Simulation summary

According to HSE06, a Hf_Zr center (13-fold site) in Zr3Fe2Si4 [C2/m] (substitution level 1/9) has a density of electronic states g(E) within roughly 0.4 eV on either side of the Fermi level of 0.330 states/eV per atom.

At the r2SCAN level, a neutral Zn_Y center (14-fold site) in BiZn2Y5 [I4/mcm] (32-site supercell) shows a density of electronic states g(E) within roughly 0.4 eV on either side of the Fermi level of 0.715 states/eV per atom.